Compound	Space group	Case	Theory	Cleavage energy [J m-2]
Cu2WP2Cl2	Fmm2	2D slab, 3 ML	r2SCAN+D3(BJ)	0.44